formula & symmetry & method & mean bond length between the Mo site and its 6 nearest neighbours [Å] \\
\hline
MoPtS$_{6}$Sn & Cm & r²SCAN+rVV10 & 2.443 \\
Mo$_{3}$Se$_{6}$TaTe$_{2}$ & P2/m & r²SCAN+rVV10 & 2.575 \\
CaMoO$_{6}$Pb$_{2}$ & C2/m & HSE & 1.917 \\
HfMo2Se5Te & Cm & r²SCAN+rVV10 & 2.625 \\
CMoNNb & P2$_{1}$/m & r²SCAN & 2.235 \\